First-principles data

1. monoclinic chromium titanium vanadium selenide (CrTiVSe4) [Cm, no. 8]: DFT (r2SCAN) (remark: without scattering by spins) lattice thermal conductivity along a at 300 K by the Boltzmann equation in r2SCAN 5.08 W/(m K), lattice thermal conductivity along b at 300 K by the Boltzmann equation in r2SCAN 7.08 W/(m K), lattice thermal conductivity along c at 300 K by the Boltzmann equation in r2SCAN 5.66 W/(m K), mean lattice thermal conductivity with one isotope of each element at 300 K by the Boltzmann equation in r2SCAN 6.18 W/(m K), lattice thermal conductivity in its best direction at 300 K by the Boltzmann equation in r2SCAN 7.08 W/(m K)
2. Sr2Hf7O16 [R-3]: DFT (r2SCAN) lattice thermal conductivity along a at 300 K by the Boltzmann equation in r2SCAN 5.39 W/(m K), lattice thermal conductivity along b at 300 K by the Boltzmann equation in r2SCAN 5.39 W/(m K), lattice thermal conductivity along c at 300 K by the Boltzmann equation in r2SCAN 6.62 W/(m K), free path beyond which half of the heat is carried at 300 K by the Boltzmann equation in r2SCAN 41.8 nm, mean lattice thermal conductivity with one isotope of each element at 300 K by the Boltzmann equation in r2SCAN 5.80 W/(m K), share of the heat-carrying phonons' scattering that is by four-phonon collisions at 300 K by the Boltzmann equation in r2SCAN 5.3 %
3. monoclinic ZrCu2Se2S [C2/m, no. 12]: DFT (r2SCAN) lattice thermal conductivity along a at 300 K by the Boltzmann equation in r2SCAN 1.58 W/(m K), lattice thermal conductivity along b at 300 K by the Boltzmann equation in r2SCAN 2.12 W/(m K), lattice thermal conductivity along c at 300 K by the Boltzmann equation in r2SCAN 1.15 W/(m K), free path beyond which half of the heat is carried at 300 K by the Boltzmann equation in r2SCAN 35.3 nm, mean lattice thermal conductivity with one isotope of each element at 300 K by the Boltzmann equation in r2SCAN 1.65 W/(m K), share of the heat-carrying phonons' scattering that is by four-phonon collisions at 300 K by the Boltzmann equation in r2SCAN 13.7 %
4. tetragonal silver gallium aluminum telluride (Ag2GaAlTe4) [I-4, no. 82]: r2SCAN+rVV10 lattice thermal conductivity along a at 300 K by the Boltzmann equation in r2SCAN 1.63 W/(m K), lattice thermal conductivity along b at 300 K by the Boltzmann equation in r2SCAN 1.63 W/(m K), lattice thermal conductivity along c at 300 K by the Boltzmann equation in r2SCAN 1.51 W/(m K), free path beyond which half of the heat is carried at 300 K by the Boltzmann equation in r2SCAN 55.4 nm, mean lattice thermal conductivity with one isotope of each element at 300 K by the Boltzmann equation in r2SCAN 1.59 W/(m K), share of the heat-carrying phonons' scattering that is by four-phonon collisions at 300 K by the Boltzmann equation in r2SCAN 25.5 %
5. Zn4SeS3 [R3m]: r2SCAN+rVV10 lattice thermal conductivity along a at 300 K by the Boltzmann equation in r2SCAN 19.77 W/(m K), lattice thermal conductivity along b at 300 K by the Boltzmann equation in r2SCAN 19.77 W/(m K), lattice thermal conductivity along c at 300 K by the Boltzmann equation in r2SCAN 17.88 W/(m K), free path beyond which half of the heat is carried at 300 K by the Boltzmann equation in r2SCAN 253.1 nm, mean lattice thermal conductivity with one isotope of each element at 300 K by the Boltzmann equation in r2SCAN 20.18 W/(m K), share of the heat-carrying phonons' scattering that is by four-phonon collisions at 300 K by the Boltzmann equation in r2SCAN 16.2 %
6. Na2ZnGeO4 [Pc]: DFT (r2SCAN) lattice thermal conductivity along a at 300 K by the Boltzmann equation in r2SCAN 6.49 W/(m K), lattice thermal conductivity along b at 300 K by the Boltzmann equation in r2SCAN 5.18 W/(m K), lattice thermal conductivity along c at 300 K by the Boltzmann equation in r2SCAN 7.32 W/(m K), free path beyond which half of the heat is carried at 300 K by the Boltzmann equation in r2SCAN 59.2 nm, mean lattice thermal conductivity with one isotope of each element at 300 K by the Boltzmann equation in r2SCAN 6.50 W/(m K), share of the heat-carrying phonons' scattering that is by four-phonon collisions at 300 K by the Boltzmann equation in r2SCAN 9.6 %
7. K2Cd3GeP4 [Cm]: DFT (r2SCAN) (remark: without scattering by electrons; metallic, and in good metals electrons carry most of the heat; the lattice part leaves out scattering by electrons, so may be too high) lattice thermal conductivity along a at 300 K by the Boltzmann equation in r2SCAN 0.51 W/(m K), lattice thermal conductivity along b at 300 K by the Boltzmann equation in r2SCAN 1.11 W/(m K), lattice thermal conductivity along c at 300 K by the Boltzmann equation in r2SCAN 0.70 W/(m K), mean lattice thermal conductivity with one isotope of each element at 300 K by the Boltzmann equation in r2SCAN 0.76 W/(m K), lattice thermal conductivity in its best direction at 300 K by the Boltzmann equation in r2SCAN 1.11 W/(m K)
8. Zn2SeS [P-4m2]: DFT (r2SCAN) lattice thermal conductivity along a at 300 K by the Boltzmann equation in r2SCAN 19.94 W/(m K), lattice thermal conductivity along b at 300 K by the Boltzmann equation in r2SCAN 19.94 W/(m K), lattice thermal conductivity along c at 300 K by the Boltzmann equation in r2SCAN 17.62 W/(m K), free path beyond which half of the heat is carried at 300 K by the Boltzmann equation in r2SCAN 291.7 nm, mean lattice thermal conductivity with one isotope of each element at 300 K by the Boltzmann equation in r2SCAN 20.15 W/(m K), share of the heat-carrying phonons' scattering that is by four-phonon collisions at 300 K by the Boltzmann equation in r2SCAN 13.6 %
9. Ca2SnO4 [Pbam]: DFT (r2SCAN) lattice thermal conductivity along a at 300 K by the Boltzmann equation in r2SCAN 8.68 W/(m K), lattice thermal conductivity along b at 300 K by the Boltzmann equation in r2SCAN 8.77 W/(m K), lattice thermal conductivity along c at 300 K by the Boltzmann equation in r2SCAN 16.96 W/(m K), free path beyond which half of the heat is carried at 300 K by the Boltzmann equation in r2SCAN 33.5 nm, mean lattice thermal conductivity with one isotope of each element at 300 K by the Boltzmann equation in r2SCAN 11.66 W/(m K), share of the heat-carrying phonons' scattering that is by four-phonon collisions at 300 K by the Boltzmann equation in r2SCAN 5.5 %
10. monoclinic Ca3Li4Si2N6 [C2/m, no. 12]: DFT (r2SCAN) lattice thermal conductivity along a at 300 K by the Boltzmann equation in r2SCAN 4.54 W/(m K), lattice thermal conductivity along b at 300 K by the Boltzmann equation in r2SCAN 3.81 W/(m K), lattice thermal conductivity along c at 300 K by the Boltzmann equation in r2SCAN 4.62 W/(m K), free path beyond which half of the heat is carried at 300 K by the Boltzmann equation in r2SCAN 12.2 nm, mean lattice thermal conductivity with one isotope of each element at 300 K by the Boltzmann equation in r2SCAN 4.39 W/(m K), share of the heat-carrying phonons' scattering that is by four-phonon collisions at 300 K by the Boltzmann equation in r2SCAN 11.0 %
11. trigonal ZnMgSeS [P3m1, no. 156]: DFT (r2SCAN) lattice thermal conductivity along a at 300 K by the Boltzmann equation in r2SCAN 18.86 W/(m K), lattice thermal conductivity along b at 300 K by the Boltzmann equation in r2SCAN 18.86 W/(m K), lattice thermal conductivity along c at 300 K by the Boltzmann equation in r2SCAN 13.62 W/(m K), free path beyond which half of the heat is carried at 300 K by the Boltzmann equation in r2SCAN 107.5 nm, mean lattice thermal conductivity with one isotope of each element at 300 K by the Boltzmann equation in r2SCAN 17.98 W/(m K), share of the heat-carrying phonons' scattering that is by four-phonon collisions at 300 K by the Boltzmann equation in r2SCAN 13.4 %
12. monoclinic La2C2Se [C2/c, no. 15]: DFT (r2SCAN) (remark: without scattering by electrons; metallic, and in good metals electrons carry most of the heat; the lattice part leaves out scattering by electrons, so may be too high) lattice thermal conductivity along a at 300 K by the Boltzmann equation in r2SCAN 3.76 W/(m K), lattice thermal conductivity along b at 300 K by the Boltzmann equation in r2SCAN 3.10 W/(m K), lattice thermal conductivity along c at 300 K by the Boltzmann equation in r2SCAN 3.48 W/(m K), mean lattice thermal conductivity with one isotope of each element at 300 K by the Boltzmann equation in r2SCAN 3.49 W/(m K), lattice thermal conductivity in its best direction at 300 K by the Boltzmann equation in r2SCAN 3.76 W/(m K)
13. tetragonal Ga2TeS2 [I41md, no. 109]: DFT (r2SCAN) lattice thermal conductivity along a at 300 K by the Boltzmann equation in r2SCAN 4.28 W/(m K), lattice thermal conductivity along b at 300 K by the Boltzmann equation in r2SCAN 4.28 W/(m K), lattice thermal conductivity along c at 300 K by the Boltzmann equation in r2SCAN 4.36 W/(m K), free path beyond which half of the heat is carried at 300 K by the Boltzmann equation in r2SCAN 204.4 nm, mean lattice thermal conductivity with one isotope of each element at 300 K by the Boltzmann equation in r2SCAN 4.37 W/(m K), share of the heat-carrying phonons' scattering that is by four-phonon collisions at 300 K by the Boltzmann equation in r2SCAN 12.0 %
14. hexagonal Ca3BO3P [P63/mmc, no. 194]: DFT (r2SCAN) lattice thermal conductivity along a at 300 K by the Boltzmann equation in r2SCAN 3.19 W/(m K), lattice thermal conductivity along b at 300 K by the Boltzmann equation in r2SCAN 3.19 W/(m K), lattice thermal conductivity along c at 300 K by the Boltzmann equation in r2SCAN 3.64 W/(m K), free path beyond which half of the heat is carried at 300 K by the Boltzmann equation in r2SCAN 14.9 nm, mean lattice thermal conductivity with one isotope of each element at 300 K by the Boltzmann equation in r2SCAN 3.39 W/(m K), share of the heat-carrying phonons' scattering that is by four-phonon collisions at 300 K by the Boltzmann equation in r2SCAN 11.2 %
15. trigonal bismuth telluride (Bi2Te) [P-3m1, no. 164]: r2SCAN+rVV10 (remark: without scattering by electrons) lattice thermal conductivity along a at 300 K by the Boltzmann equation in r2SCAN 2.02 W/(m K), lattice thermal conductivity along b at 300 K by the Boltzmann equation in r2SCAN 2.02 W/(m K), lattice thermal conductivity along c at 300 K by the Boltzmann equation in r2SCAN 0.69 W/(m K), mean lattice thermal conductivity with one isotope of each element at 300 K by the Boltzmann equation in r2SCAN 1.58 W/(m K), lattice thermal conductivity in its best direction at 300 K by the Boltzmann equation in r2SCAN 2.02 W/(m K)
16. tetragonal Mg3SrGeN4 [I41/a, no. 88]: DFT (r2SCAN) lattice thermal conductivity along a at 300 K by the Boltzmann equation in r2SCAN 3.45 W/(m K), lattice thermal conductivity along b at 300 K by the Boltzmann equation in r2SCAN 3.45 W/(m K), lattice thermal conductivity along c at 300 K by the Boltzmann equation in r2SCAN 3.78 W/(m K), free path beyond which half of the heat is carried at 300 K by the Boltzmann equation in r2SCAN 75.6 nm, mean lattice thermal conductivity with one isotope of each element at 300 K by the Boltzmann equation in r2SCAN 3.59 W/(m K), share of the heat-carrying phonons' scattering that is by four-phonon collisions at 300 K by the Boltzmann equation in r2SCAN 7.0 %
17. CuAu-type GaInAs2: DFT (r2SCAN) lattice thermal conductivity along a at 300 K by the Boltzmann equation in r2SCAN 22.16 W/(m K), lattice thermal conductivity along b at 300 K by the Boltzmann equation in r2SCAN 22.16 W/(m K), lattice thermal conductivity along c at 300 K by the Boltzmann equation in r2SCAN 19.32 W/(m K), free path beyond which half of the heat is carried at 300 K by the Boltzmann equation in r2SCAN 233.1 nm, mean lattice thermal conductivity with one isotope of each element at 300 K by the Boltzmann equation in r2SCAN 21.32 W/(m K), share of the heat-carrying phonons' scattering that is by four-phonon collisions at 300 K by the Boltzmann equation in r2SCAN 11.1 %; vs experimental value: In0.5Ga0.5As (alloy, F-43m): thermal conductivity 0.05 W/(cm K), or 5 W/(m K) (polycrystal, lattice part, minimum of the alloy series)
18. orthorhombic yttrium cobalt oxide (Y3CoO6) [Cmc21, no. 36]: DFT (r2SCAN) (remark: without scattering by spins) lattice thermal conductivity along a at 300 K by the Boltzmann equation in r2SCAN 3.37 W/(m K), lattice thermal conductivity along b at 300 K by the Boltzmann equation in r2SCAN 2.92 W/(m K), lattice thermal conductivity along c at 300 K by the Boltzmann equation in r2SCAN 4.86 W/(m K), mean lattice thermal conductivity with one isotope of each element at 300 K by the Boltzmann equation in r2SCAN 3.72 W/(m K), lattice thermal conductivity in its best direction at 300 K by the Boltzmann equation in r2SCAN 4.86 W/(m K)
19. tetragonal calcium magnesium tin arsenide (CaMgSn2As4) [I-4, no. 82]: r2SCAN+rVV10 lattice thermal conductivity along a at 300 K by the Boltzmann equation in r2SCAN 1.86 W/(m K), lattice thermal conductivity along b at 300 K by the Boltzmann equation in r2SCAN 1.86 W/(m K), lattice thermal conductivity along c at 300 K by the Boltzmann equation in r2SCAN 1.42 W/(m K), free path beyond which half of the heat is carried at 300 K by the Boltzmann equation in r2SCAN 7.8 nm, mean lattice thermal conductivity with one isotope of each element at 300 K by the Boltzmann equation in r2SCAN 1.72 W/(m K), share of the heat-carrying phonons' scattering that is by four-phonon collisions at 300 K by the Boltzmann equation in r2SCAN 12.4 %
20. monoclinic barium tin sulfide (BaSnS2) [P21/c, no. 14]: r2SCAN+rVV10 lattice thermal conductivity along a at 300 K by the Boltzmann equation in r2SCAN 1.68 W/(m K), lattice thermal conductivity along b at 300 K by the Boltzmann equation in r2SCAN 0.81 W/(m K), lattice thermal conductivity along c at 300 K by the Boltzmann equation in r2SCAN 1.53 W/(m K), free path beyond which half of the heat is carried at 300 K by the Boltzmann equation in r2SCAN 14.0 nm, mean lattice thermal conductivity with one isotope of each element at 300 K by the Boltzmann equation in r2SCAN 1.33 W/(m K), share of the heat-carrying phonons' scattering that is by four-phonon collisions at 300 K by the Boltzmann equation in r2SCAN 7.7 %
21. cotunnite-type strontium dihydride [Pnma, no. 62]: DFT (r2SCAN) lattice thermal conductivity along a at 300 K by the Boltzmann equation in r2SCAN 8.36 W/(m K), lattice thermal conductivity along b at 300 K by the Boltzmann equation in r2SCAN 9.52 W/(m K), lattice thermal conductivity along c at 300 K by the Boltzmann equation in r2SCAN 8.35 W/(m K), free path beyond which half of the heat is carried at 300 K by the Boltzmann equation in r2SCAN 25.2 nm, mean lattice thermal conductivity with one isotope of each element at 300 K by the Boltzmann equation in r2SCAN 8.87 W/(m K), share of the heat-carrying phonons' scattering that is by four-phonon collisions at 300 K by the Boltzmann equation in r2SCAN 8.0 %
22. monoclinic BaSF [C2/m, no. 12]: DFT (r2SCAN) lattice thermal conductivity along a at 300 K by the Boltzmann equation in r2SCAN 3.07 W/(m K), lattice thermal conductivity along b at 300 K by the Boltzmann equation in r2SCAN 3.16 W/(m K), lattice thermal conductivity along c at 300 K by the Boltzmann equation in r2SCAN 2.37 W/(m K), free path beyond which half of the heat is carried at 300 K by the Boltzmann equation in r2SCAN 15.7 nm, mean lattice thermal conductivity with one isotope of each element at 300 K by the Boltzmann equation in r2SCAN 2.82 W/(m K), share of the heat-carrying phonons' scattering that is by four-phonon collisions at 300 K by the Boltzmann equation in r2SCAN 8.2 %
23. orthorhombic TiSrSi2O7 [Cmcm, no. 63]: DFT (r2SCAN) lattice thermal conductivity along a at 300 K by the Boltzmann equation in r2SCAN 5.32 W/(m K), lattice thermal conductivity along b at 300 K by the Boltzmann equation in r2SCAN 2.15 W/(m K), lattice thermal conductivity along c at 300 K by the Boltzmann equation in r2SCAN 5.29 W/(m K), free path beyond which half of the heat is carried at 300 K by the Boltzmann equation in r2SCAN 5.4 nm, mean lattice thermal conductivity with one isotope of each element at 300 K by the Boltzmann equation in r2SCAN 4.27 W/(m K), share of the heat-carrying phonons' scattering that is by four-phonon collisions at 300 K by the Boltzmann equation in r2SCAN 17.8 %
24. pyrite-type magnesium ditelluride: r2SCAN+rVV10 lattice thermal conductivity along a at 300 K by the Boltzmann equation in r2SCAN 4.39 W/(m K), lattice thermal conductivity along b at 300 K by the Boltzmann equation in r2SCAN 4.39 W/(m K), lattice thermal conductivity along c at 300 K by the Boltzmann equation in r2SCAN 4.39 W/(m K), free path beyond which half of the heat is carried at 300 K by the Boltzmann equation in r2SCAN 32.3 nm, mean lattice thermal conductivity with one isotope of each element at 300 K by the Boltzmann equation in r2SCAN 4.89 W/(m K), share of the heat-carrying phonons' scattering that is by four-phonon collisions at 300 K by the Boltzmann equation in r2SCAN 22.0 %